FeReB2 (space group #38)
functional: r²SCAN
density of states within about 0.2 eV of the Fermi energy: 0.443 states/eV per atom
mean carrier speed at the Fermi energy: 4.132 10⁵ m/s
spin polarization near the Fermi level: -17.40 %
max. atomic spin moment ms: 2.163 μ_B

Pb5Si2C (space group #156)
functional: DFT-LDA
remark: doubtful
density of states within about 0.2 eV of the Fermi energy: 0.395 states/eV per atom

ZnCu3Sc2Mg2 (space group #115), using the Mg2Sc2Au3Zn cell parameters
functional: HSE
density of states within about 0.2 eV of the Fermi energy: 0.581 states/eV per atom

Ca2Rh3Cu (space group R-3m)
functional: vdW-DF-cx
density of states within about 0.2 eV of the Fermi energy: 0.998 states/eV per atom

Nb2ReS2Se4 (space group #156)
functional: HSE
density of states within about 0.2 eV of the Fermi energy: 0.360 states/eV per atom
spin polarization near the Fermi level: 9.03 %
max. atomic spin moment ms: 0.609 μ_B

Sc2Y2CAs2 (space group #139)
functional: OFR2
density of states within about 0.2 eV of the Fermi energy: 0.854 states/eV per atom

AuMoZr2 (space group #123)
functional: r²SCAN+SOC
density of states within about 0.2 eV of the Fermi energy: 0.755 states/eV per atom
mean carrier speed at the Fermi energy: 3.866 10⁵ m/s

WPd2 (space group Immm)
functional: r²SCAN-L
density of states within about 0.2 eV of the Fermi energy: 0.583 states/eV per atom
mean carrier speed at the Fermi energy: 4.902 10⁵ m/s

LaYInAl (space group F-43m)
functional: MS2
density of states within about 0.2 eV of the Fermi energy: 0.429 states/eV per atom
mean carrier speed at the Fermi energy: 4.864 10⁵ m/s

FeNiP (space group P-62m), +5.4% shear strain between [11-20] and [0001]
functional: GGA-PBEsol
density of states within about 0.2 eV of the Fermi energy: 0.628 states/eV per atom
spin polarization near the Fermi level: -69.66 %
max. atomic spin moment ms: 1.302 μ_B
strain energy: 12.08 meV/atom
shear stress: 6.758 GPa

W4NbSc (space group #216)
functional: GGA-PBEsol
density of states within about 0.2 eV of the Fermi energy: 0.397 states/eV per atom
Voigt–Reuss–Hill shear modulus: 94.36 GPa
Young's modulus (Voigt–Reuss–Hill average): 248.8 GPa
elastic modulus C11: 332.1 GPa
elastic modulus C12: 176.8 GPa
elastic modulus C44: 107.5 GPa

Mo4ZrHf (space group #216)
functional: WC
density of states within about 0.2 eV of the Fermi energy: 0.545 states/eV per atom

In2Au2ZrScMg2 (space group #115)
functional: vdW-DF3-opt1
density of states within about 0.2 eV of the Fermi energy: 0.358 states/eV per atom

Ag2BeGeTe4 (space group #121), using the BeAg2SnTe4 cell parameters
functional: WC
density of states within about 0.2 eV of the Fermi energy: 0.331 states/eV per atom

In4CuPt (space group #97)
functional: DFT-LDA
remark: doubtful
density of states within about 0.2 eV of the Fermi energy: 0.393 states/eV per atom

MoPt2 (space group I4/mmm)
functional: GAM
remark: doubtful: the average over energy may be far from the value at the Fermi level itself, and can even change the other way
density of states within about 0.2 eV of the Fermi energy: 0.890 states/eV per atom